Computed values

Task: estimate the DFT (PBEsol) result for Ga6AuLa (No. 123) (biaxially strained by -1.5% in the (001) plane).
Answer: average volume per atom 19 A^3/atom